Calculated properties

Compound & Space group & System & Functional & Remark & Result \\
\hline
SbInO3 & Pnma & - & GAM & - & reciprocal of the direction-averaged inverse hole effective mass 3.917 m0 \\
coesite (SiO2) & C2/c & -1.6% uniaxial strain along [001] & DFT (r2SCAN) & - & reciprocal of the direction-averaged inverse hole effective mass 3.301 m0; E_strain 1.387 meV/atom; uniaxial tensile stress (negative in compression) -2.084 GPa \\
CsRbCdFeH6 & P3m1 & - & hybrid DFT (HSE06) & doubtful & reciprocal of the direction-averaged inverse hole effective mass 8.975 m0 \\
C2H10N2OS3W & P21/c & - & OFR2 & doubtful & reciprocal of the direction-averaged inverse hole effective mass 3.557 m0 \\